DFT results

Task: estimate the optPBE-vdW result for In4BN4Sb (R3m) (at 3 GPa) (remark: doubtful).
Answer: density of states within about 0.2 eV of the Fermi level 0.131 states/eV per atom

Task: estimate the DFT-PBEsol result for TaRuPtCu (Pmmm) (remark: without LO-TO splitting).
Answer: highest zone-center phonon 224 cm⁻¹